Calculated properties

reaction Ti(cyclo[CCHCHCHCH])(N(CH3)2)3* → Ti(N(CH3)2)3* + cyclo[CCHCHCHCH]* on Si/Ti-terminated C54-TiSi2(131) (axes a < b < c); harmonic transition-state theory on optB88-vdW//rev-vdW-DF2 (remark: the same calculation in rev-vdW-DF2 missed its lab check on barriers; the barrier may be too low, as DFT didn't follow the whole path); log10 of the reverse reaction rate per site in s⁻¹ at unit coverages and 300 °C -8.2
Langmuir–Hinshelwood step H₂* + F* → HF* + H* on the (211) surface of Ir precovered with 14.6 F per nm², A = 1.09 nm²; harmonic transition-state theory on RPBE//rev-vdW-DF2 (remark: an adsorbed state may be short-lived; the layer rearranges into a lower form than its reference; the layer has a lower arrangement that the search missed; the layer rearranges into a higher form than its reference, and a lower one may exist); log10 of the reverse reaction rate per site in s⁻¹ at unit coverages and 300 °C -6.9
the reaction cyclo[C(CH3)(NCH3)N(CH3)SiH2]* → SiH2C(CH3)(NCH3)2* on Ni/Si-terminated NiSi(010) (axes b < a < c); harmonic transition-state theory on rev-vdW-DF2 (remark: this method missed its lab check on barriers; the barrier may be far too high, as the path may not begin at the reactant's lowest pose; only an estimate, as no saddle converged); log10 of the reverse rate coefficient in s⁻¹ at 300 °C 4.2
CH₃CH₂I(ads) → CH₃CHI(ads) + H(ads) on Mo(110) at a CO precoverage of 10.7 nm⁻², A = 1.12 nm²; harmonic transition-state theory on r2SCAN+rVV10//rev-vdW-DF2 (remark: the same calculation in rev-vdW-DF2 missed its lab check on clean surfaces' barriers; the layer rearranges into a higher form than its reference, and a lower one may exist; an adsorbed state may be short-lived); log10 of the reverse reaction rate per site in s⁻¹ at unit coverages and 300 °C 7.3
Mo(NH)I₂* rearrangement to Mo(HI)NI* over Mo/N-terminated β-Mo₂N(001); harmonic transition-state theory on RPBE//rev-vdW-DF2 (remark: the path's real top is probably higher; only an estimate, as no saddle converged); log10 of the reverse rate coefficient in s⁻¹ at 300 °C 11.5
reaction Al(Cp)* → Al* + (Cp)* on Al/Ru-terminated RuAl(110); harmonic transition-state theory on optB88-vdW//rev-vdW-DF2 (remark: the same calculation in rev-vdW-DF2 missed its lab check on barriers); log10 of the reverse reaction rate per site in s⁻¹ at unit coverages and 300 °C 8.2; log10 of the reaction probability per gas-surface collision at 300 °C 0.0
reaction ZrF₄(a) + H(a) → ZrF₃(a) + HF(a) on Al-terminated (110) D0₂₃-ZrAl₃; harmonic transition-state theory on r2SCAN+rVV10//rev-vdW-DF2 (remark: the same calculation in rev-vdW-DF2 missed its lab check on barriers); log10 of the reverse reaction rate per site in s⁻¹ at unit coverages and 300 °C 8.3
the reaction CH3CHCHC(CH3)O* → CH3CCHC(CH3)O* + H* on Al/Cu-terminated θ-CuAl2(101); harmonic transition-state theory on optB88-vdW//rev-vdW-DF2 (remark: the same calculation in rev-vdW-DF2 missed its lab check on barriers; the surface itself rearranges); log10 of the reverse reaction rate per site in s⁻¹ at unit coverages and 300 °C 8.0
CH₃CH₂OH(ads) → CH₃CHOH(ads) + H(ads) on Ru(0001) at a CO precoverage of 9.8 nm⁻², A = 1.02 nm²; harmonic transition-state theory on optB88-vdW//rev-vdW-DF2 (remark: the same calculation in rev-vdW-DF2 missed its lab check on clean surfaces' barriers; includes a transfer of charge that depends on the cell, and is probably overstated; the barrier may be too high, as the path starts above the reactants' lowest state); log10 of the reverse reaction rate per site in s⁻¹ at unit coverages and 300 °C 1.1
surface reaction Ni(cyclo[CCHCHCHCH])(NO)(ads) → Ni(NO)(ads) + cyclo[CCHCHCHCH](ads) on NiAl(100) (Al termination); harmonic transition-state theory on RPBE//rev-vdW-DF2 (remark: a lower path, on which other bonds change too, may exist); log10 of the reverse reaction rate per site in s⁻¹ at unit coverages and 300 °C 3.0
HCOOH(ads) → COOH(ads) + H(ads) on Rh(211) at a CO precoverage of 9.4 nm⁻², A = 1.07 nm²; harmonic transition-state theory on rev-vdW-DF2 (remark: this method missed its lab check on clean surfaces' barriers; the layer rearranges into a higher form than its reference, and a lower one may exist; the barrier may be too high, as the path starts above the reactants' lowest state); log10 of the reverse reaction rate per site in s⁻¹ at unit coverages and 300 °C 6.1